ScInAlBP4 in Cm was studied in PET-OMat-S (machine-learned potential), where its θ<sub>D</sub> from the mean sound velocity equals 418.0 K. a (010)-oriented orthorhombic TiSi surface in Cmmm (12.3 Å film) was studied in DFT-PBEsol, where its E<sub>surf</sub> equals 1.4 J/m².